AM05 predicts that Li3LaPBi (P3m1) has a V/N of 20.7 A^3/atom.